Computed values

DFT (r2SCAN) predicts that IrO<sub>6</sub>Sr<sub>3</sub> in R-3, No. 148 has a mean Bader basin volume (Sr) of 17.5 Å³, a mean Bader basin volume (Ir) of 10.8 Å³ and a mean Bader basin volume (O) of 16.0 Å³.
DFT (r2SCAN) predicts that Cu2ZnSiSe4 in I-42m has a mean Bader basin volume (Cu) of 15.0 Å³, a mean Bader basin volume (Zn) of 14.8 Å³, a mean Bader basin volume (Si) of 9.5 Å³ and a mean Bader basin volume (Se) of 28.7 Å³.
r2SCAN+rVV10 gives EuMg<sub>5</sub>Sb<sub>4</sub> in P-3m1, No. 164 a mean Bader basin volume (Eu) of 22.2 Å³, a mean Bader basin volume (Mg) of 7.6 Å³ and a mean Bader basin volume (Sb) of 53.7 Å³.
DFT (r2SCAN) gives As<sub>2</sub>Sc<sub>5</sub>Se in Pnma, No. 62 a mean Bader basin volume (Sc) of 13.1 Å³, a mean Bader basin volume (As) of 30.8 Å³ and a mean Bader basin volume (Se) of 28.5 Å³.
r2SCAN+rVV10 gives C<sub>4</sub>F<sub>9</sub>KO<sub>3</sub>S in P-1, No. 2 a mean Bader basin volume (K) of 19.0 Å³, a mean Bader basin volume (C) of 3.8 Å³, a mean Bader basin volume (O) of 16.3 Å³, a mean Bader basin volume (S) of 4.8 Å³ and a mean Bader basin volume (F) of 14.4 Å³.
DFT (r2SCAN) predicts that Ca2LaCu4Si4 in Immm has a mean Bader basin volume (Ca) of 13.6 Å³, a mean Bader basin volume (La) of 21.8 Å³, a mean Bader basin volume (Cu) of 17.4 Å³ and a mean Bader basin volume (Si) of 21.4 Å³.
DFT (r2SCAN) gives Cr<sub>5</sub>Se<sub>2</sub>Te<sub>6</sub> in C2/m, No. 12 a mean Bader basin volume (Cr) of 11.9 Å³, a mean Bader basin volume (Te) of 34.1 Å³ and a mean Bader basin volume (Se) of 29.9 Å³.
DFT (r2SCAN) gives Ba<sub>8</sub>BiSn<sub>2</sub> in C2/m, No. 12 a mean Bader basin volume (Ba) of 42.3 Å³, a mean Bader basin volume (Sn) of 64.3 Å³ and a mean Bader basin volume (Bi) of 67.6 Å³.
r2SCAN+rVV10 gives Se<sub>3</sub>Ta<sub>2</sub> in C2/m, No. 12 a mean Bader basin volume (Ta) of 14.7 Å³ and a mean Bader basin volume (Se) of 27.3 Å³.
DFT (r2SCAN) predicts that In<sub>2</sub>Sc<sub>2</sub>Zn<sub>15</sub> in R-3m, No. 166 has a mean Bader basin volume (Sc) of 13.0 Å³, a mean Bader basin volume (Zn) of 15.6 Å³ and a mean Bader basin volume (In) of 21.0 Å³.
r2SCAN+rVV10 predicts that C<sub>13</sub>H<sub>13</sub>F<sub>3</sub>N<sub>2</sub>O<sub>4</sub>S in P-1, No. 2 has a mean Bader basin volume (C) of 9.4 Å³, a mean Bader basin volume (H) of 5.9 Å³, a mean Bader basin volume (O) of 17.8 Å³, a mean Bader basin volume (N) of 10.8 Å³, a mean Bader basin volume (S) of 4.7 Å³ and a mean Bader basin volume (F) of 14.5 Å³.
DFT (r2SCAN) predicts that CaRh<sub>3</sub>Sn<sub>6</sub> in Cmcm, No. 63 has a mean Bader basin volume (Ca) of 16.2 Å³, a mean Bader basin volume (Rh) of 19.1 Å³ and a mean Bader basin volume (Sn) of 25.3 Å³.
DFT (r2SCAN) gives ScZr<sub>2</sub> in Cmcm, No. 63 a mean Bader basin volume (Sc) of 14.2 Å³ and a mean Bader basin volume (Zr) of 28.4 Å³.
DFT (r2SCAN) gives Co<sub>4</sub>Hf<sub>5</sub>Mn in P4/mmm, No. 123 a mean Bader basin volume (Hf) of 14.1 Å³, a mean Bader basin volume (Mn) of 17.0 Å³ and a mean Bader basin volume (Co) of 17.6 Å³.
DFT (r2SCAN) predicts that Au<sub>5</sub>InZr<sub>6</sub> in Immm, No. 71 has a mean Bader basin volume (Zr) of 15.4 Å³, a mean Bader basin volume (Au) of 25.0 Å³ and a mean Bader basin volume (In) of 22.4 Å³.
DFT (r2SCAN) predicts that Sn<sub>2</sub>Zn in Fm-3m, No. 225 has a mean Bader basin volume (Zn) of 17.3 Å³ and a mean Bader basin volume (Sn) of 28.8 Å³.
DFT (r2SCAN) gives Be<sub>2</sub>F<sub>8</sub>InK in C2/m, No. 12 a mean Bader basin volume (K) of 20.7 Å³, a mean Bader basin volume (Be) of 1.3 Å³, a mean Bader basin volume (In) of 11.0 Å³ and a mean Bader basin volume (F) of 16.1 Å³.
r2SCAN+rVV10 predicts that Nb3MoSeS7 in R3m has a mean Bader basin volume (Nb) of 12.5 Å³, a mean Bader basin volume (Mo) of 13.5 Å³, a mean Bader basin volume (Se) of 23.7 Å³ and a mean Bader basin volume (S) of 22.8 Å³.
r2SCAN+rVV10 predicts that Bi<sub>2</sub>Br<sub>3</sub>Cl<sub>6</sub>Rb<sub>3</sub> in P321, No. 150 has a mean Bader basin volume (Rb) of 32.1 Å³, a mean Bader basin volume (Bi) of 20.4 Å³, a mean Bader basin volume (Br) of 40.6 Å³ and a mean Bader basin volume (Cl) of 37.0 Å³.
r2SCAN+rVV10 gives La<sub>4</sub>PTe<sub>3</sub> in R-3m, No. 166 a mean Bader basin volume (La) of 24.2 Å³, a mean Bader basin volume (P) of 33.6 Å³ and a mean Bader basin volume (Te) of 42.2 Å³.
r2SCAN+rVV10 gives Rb<sub>6</sub>Te<sub>4</sub>Zn in P6<sub>3</sub>mc, No. 186 a mean Bader basin volume (Rb) of 31.2 Å³, a mean Bader basin volume (Zn) of 17.3 Å³ and a mean Bader basin volume (Te) of 59.3 Å³.
DFT (r2SCAN) gives GaPd<sub>2</sub>Y in Pnma, No. 62 a mean Bader basin volume (Y) of 15.3 Å³, a mean Bader basin volume (Pd) of 21.4 Å³ and a mean Bader basin volume (Ga) of 14.7 Å³.
r2SCAN+rVV10 predicts that CdFKSe in P6<sub>3</sub>mc, No. 186 has a mean Bader basin volume (K) of 20.7 Å³, a mean Bader basin volume (Cd) of 21.5 Å³, a mean Bader basin volume (Se) of 36.7 Å³ and a mean Bader basin volume (F) of 18.3 Å³.
DFT (r2SCAN) gives hcp Pr in P63/mmc a mean Bader basin volume (Pr) of 37.4 Å³.